Calculated properties

| Crystal | Space group | Functional | Volume per atom [A^3/atom] |
|---|---|---|---|
| CdHg$_5$S$_3$Te$_3$ | P3m1, trigonal | PET-OMAD-S (machine-learned potential) | 29.8 |